First-principles data

crystal	case	theory	remark	initial-state contribution to the Ga 1s binding energy shift from the average over Ga atoms in the defect-free film [eV]	initial-state Ga 1s core-level shift (CLS) from the same atom's binding energy in the pristine structure [eV]
amorphous indium gallium zinc oxide with an atomic ratio of In:Ga:Zn = 2:3:1	Ga atom (bonded to 4 O; 3.55 Å from the defect) at an O vacancy holding one H (charge +1; as H on metal; the missing O was bonded to 2 Ga and 1 Zn; nearest metals Ga at 1.7 Å, Zn at 2.2 Å, Ga at 2.2 Å, Zn at 2.8 Å and Ga at 3.2 Å)	r²SCAN	not checked against measurements; a learned potential made the glass; includes a lasting rearrangement of the glass; without the cell's charged background, about 0.2 eV higher per unit of positive charge; with the core hole its sign may differ	0.63	0.56
non-crystalline Ga-Zn oxide of metal composition Ga:Zn = 2:1	Ga atom (bonded to 4 O; 3.20 Å from the defect) at an O vacancy with two H 3.4 and 5.8 Å away (charge +2; as one H on metal and a hydroxyl; the missing O was bonded to 2 Ga and 1 Zn; the metals nearest to the vacant site are Ga at 1.7 Å, Ga at 2.0 Å, Zn at 2.2 Å, Ga at 3.3 Å and Zn at 3.4 Å)	r²SCAN	not checked against measurements; a learned potential made the glass; includes a lasting rearrangement of the glass; without the cell's charged background, about 0.2 eV higher per unit of positive charge; with the core hole its sign may differ	-0.10	0.32